Computed values

Compound  Case  Functional  Remark  Result
amorphous GaZnO_x (Ga/Zn = 5/1)  O atom (bonded to 2 Ga and 1 Zn; 2.85 Å from the defect) at an O vacancy (charge +2; the missing O was bonded to 3 Ga; nearest metals Ga at 2.1 Å, Ga at 2.6 Å, Ga at 2.7 Å, Ga at 2.9 Å and Ga at 3.8 Å)  LAK on r2SCAN geometries  such values missed their lab check; a learned potential made the glass; includes a lasting rearrangement of the glass  C_Q (e²qQ/h) of ¹⁷O -5.69 MHz
a-In2O3  O atom (bonded to 4 In; 2.94 Å from the defect) at an O vacancy (charge +2; the missing O was bonded to 3 In; nearest metals In at 2.1 Å, In at 2.2 Å, In at 2.4 Å, In at 2.8 Å and In at 3.3 Å)  r²SCAN  such values missed their lab check; a learned potential made the glass  C_Q (e²qQ/h) of ¹⁷O 2.73 MHz; EFG asymmetry parameter η 0.20
amorphous In-Ga-Zn oxide (In:Ga:Zn = 1:1:2)  O atom (of a hydroxyl; neighbours Ga at 1.90 Å (which has 4 O), In at 2.22 Å (6 O), In at 2.47 Å (6 O); H at 1.038 Å; 1.04 Å from the defect) at interstitial H (charge -1; as a hydroxyl; nearest metals Ga at 2.3 Å, Ga at 2.4 Å, In at 2.8 Å, In at 2.8 Å and Zn at 2.9 Å)  HSE06 on r2SCAN geometries  such values missed their lab check; a learned potential made the glass; it may ionize in a larger cell; metals trap two of the electrons, and in HSE06 such forms are almost never as stable as charge +1; includes a lasting rearrangement of the glass  C_Q (e²qQ/h) of ¹⁷O 4.20 MHz; EFG asymmetry parameter η 0.19
amorphous indium gallium zinc oxide with an atomic ratio of In:Ga:Zn = 2:1:1  O atom (bonded to 3 In and 1 Ga; 3.32 Å from the defect) at an O vacancy holding one H (charge -1; as H on metal; the missing O was bonded to 1 In, 1 Ga and 1 Zn; nearest metals Ga at 1.5 Å, In at 1.9 Å, Zn at 2.4 Å, Ga at 3.4 Å and Ga at 3.6 Å)  HSE06 on r2SCAN geometries  such values missed their lab check; a learned potential made the glass; it may ionize in a larger cell; metals trap two of the electrons, and in HSE06 such forms are almost never as stable as charge +1  C_Q (e²qQ/h) of ¹⁷O -2.42 MHz
amorphous indium gallium zinc oxide with an atomic ratio of In:Ga:Zn = 3:2:1  O atom (bonded to 2 In and 2 Zn; 3.87 Å from the defect) at an O vacancy (charge +2; the missing O was bonded to 1 In, 1 Ga and 1 Zn; nearest metals In at 2.2 Å, Ga at 2.5 Å, Zn at 2.7 Å, Zn at 2.7 Å and In at 3.5 Å)  LAK on r2SCAN geometries  such values missed their lab check; a learned potential made the glass  C_Q (e²qQ/h) of ¹⁷O -2.93 MHz
amorphous In-Ga-Zn oxide (In:Ga:Zn = 1:2:1)  O atom (bonded to 2 In, 1 Ga and 1 Zn; 3.78 Å from the defect) at interstitial H (charge -1; as a hydroxyl; nearest metals Ga at 2.5 Å, Ga at 2.5 Å, Ga at 2.8 Å, In at 2.8 Å and In at 3.0 Å)  r²SCAN  such values missed their lab check; a learned potential made the glass; it may ionize in a larger cell; metals trap two of the electrons, and in HSE06 such forms are almost never as stable as charge +1; includes a lasting rearrangement of the glass  C_Q (e²qQ/h) of ¹⁷O -2.21 MHz; EFG asymmetry parameter η 0.76
amorphous GaZnO_x (Ga/Zn = 1/5)  O atom (bonded to 1 Ga and 2 Zn; 3.47 Å from the defect) at interstitial H (charge -1; as a hydroxyl; nearest metals Zn at 2.4 Å, Ga at 2.4 Å, Zn at 2.5 Å, Zn at 2.7 Å and Zn at 2.7 Å)  LAK on r2SCAN geometries  such values missed their lab check; a learned potential made the glass; metals trap two of the electrons, and in HSE06 such forms are almost never as stable as charge +1; includes a lasting rearrangement of the glass  C_Q (e²qQ/h) of ¹⁷O 3.07 MHz
amorphous In-Zn oxide (In:Zn = 5:1)  O atom (bonded to 3 In and 1 Zn; 2.88 Å from the defect) at an O vacancy holding one H (charge +1; as H on metal; the missing O was bonded to 1 In and 2 Zn; nearest metals Zn at 1.8 Å, Zn at 1.9 Å, In at 2.0 Å, In at 3.2 Å and In at 3.7 Å)  HSE06 on r2SCAN geometries  such values missed their lab check; a learned potential made the glass  C_Q (e²qQ/h) of ¹⁷O -1.94 MHz
amorphous InZnO_x (In/Zn = 1/2)  O atom (bonded to 3 In and 1 Zn at 2.00 to 2.20 Å), defect-free, quenched sample 4  HSE06 on r2SCAN geometries  such values missed their lab check; a learned potential made the glass; the sign means little, as η is near 1  C_Q (e²qQ/h) of ¹⁷O 2.09 MHz
amorphous Ga2O3  O atom (bonded to 3 Ga; 2.65 Å from the defect) at an O vacancy with one H 2.6 Å away (charge -1; as H on metal; the missing O was bonded to 4 Ga; the metals nearest to the vacant site are Ga at 1.5 Å, Ga at 1.8 Å, Ga at 2.3 Å, Ga at 2.3 Å and Ga at 3.3 Å)  r²SCAN  such values missed their lab check; a learned potential made the glass; metals trap two of the electrons  C_Q (e²qQ/h) of ¹⁷O -3.88 MHz; EFG asymmetry parameter η 0.72
amorphous indium gallium zinc oxide with an atomic ratio of In:Ga:Zn = 5:1:6  O atom (bonded to 1 In and 2 Zn; 3.83 Å from the defect) at an O vacancy holding one H (charge -1; as H on metal; the missing O was bonded to 4 In; nearest metals In at 1.5 Å, In at 2.1 Å, In at 2.2 Å, In at 2.5 Å and Zn at 3.7 Å)  HSE06 on r2SCAN geometries  such values missed their lab check; a learned potential made the glass; it may ionize in a larger cell; metals trap two of the electrons, and in HSE06 such forms are almost never as stable as charge +1  C_Q (e²qQ/h) of ¹⁷O 4.37 MHz
amorphous InGaO_x (In/Ga = 1/2)  O atom (bonded to 3 Ga; to 1 In and 3 Ga without the defect; 2.49 Å from the defect) at an O vacancy (charge +2; the missing O was bonded to 1 In and 2 Ga; nearest metals Ga at 2.0 Å, Ga at 2.3 Å, In at 2.5 Å, Ga at 2.9 Å and Ga at 3.1 Å)  LAK on r2SCAN geometries  such values missed their lab check; a learned potential made the glass  C_Q (e²qQ/h) of ¹⁷O 4.65 MHz